compound; case; method; remark; nuclear quadrupole coupling constant C_Q of ⁷¹Ga [MHz]
amorphous InGaZnO4 of low density (5.24 g/cm³); "Ga atom (bonded to 4 O; 3.46 Å from the defect) at an O vacancy holding two H (charge +2; as one H on metal and a hydroxyl; the missing O was bonded to 2 In and 2 Zn; nearest metals Zn at 1.9 Å, Zn at 2.0 Å, In at 2.3 Å, In at 2.7 Å and Ga at 3.5 Å)"; HSE06 on r²SCAN geometries; "such values missed their lab check; a learned potential made the glass"; 17.2
amorphous In-Ga-Zn oxide (In:Ga:Zn = 1:3:2); "Ga atom (bonded to 4 O; 2.98 Å from the defect) at interstitial H (charge -1; as H on metal; nearest metals Zn at 1.7 Å, Zn at 1.7 Å, Ga at 2.8 Å, Ga at 3.0 Å and Ga at 3.4 Å)"; HSE06 on r²SCAN geometries; "such values missed their lab check; a learned potential made the glass; usually not the lowest form at this charge; the sign means little, as η is near 1"; 9.7
am-Ga2O3; "Ga atom (bonded to 5 O; 3.34 Å from the defect) at interstitial H (charge -1; as a hydroxyl; nearest metals Ga at 2.4 Å, Ga at 2.4 Å, Ga at 2.8 Å, Ga at 3.0 Å and Ga at 3.3 Å)"; HSE06 on r²SCAN geometries; "such values missed their lab check; a learned potential made the glass; metals trap two of the electrons, and in HSE06 such forms are almost never as stable as charge +1; includes a lasting rearrangement of the glass"; -25.0